compound  space group  functional  remark  formation energy per atom [eV per atom]
TiMo2Si2C5  P3m1  AM05  -  0.15
ordered ZnSnP1.5Sb0.5  C2  DFT (r2SCAN)  -  -0.20
LaNiCuSi2  I-4m2  hybrid DFT (HSE06)  -  -0.70
AgSc2Au  Fm-3m  r2SCAN-L  -  -0.50
FrLuTe2  P63/mmc  DFT (PBEsol)  -  -1.27
GaAlTe2Se  Cc  DFT (r2SCAN)  -  -0.60
Ca2PtSn  P4/mmm  BLYP  doubtful: it includes the strain energy of another functional's geometry  -0.87
SnSi2P3  P1  SevenNet-0 (machine-learned potential)  doubtful: it includes the strain energy of another functional's geometry  -0.07
lithium hexafluorotitanate  P-31m  LAK  -  -3.60
Ti4C3  C2/m  hybrid DFT (HSE06)  -  -0.88
N2Te3O  Cc  rVV10  -  0.36
Ag3C3N3TeS2  Cm  DFT (r2SCAN)  -  0.26
ZnHgSeTe  P3m1  DFT (PBEsol)  -  -0.31
LaCaCu2Ga2  P-3m1  DFT (r2SCAN)  -  -0.42
TiTaNbAl  F-43m  AM05  doubtful: it includes the strain energy of another functional's geometry  -0.14
MgLi5  P-62m  hybrid DFT (HSE06)  -  -0.02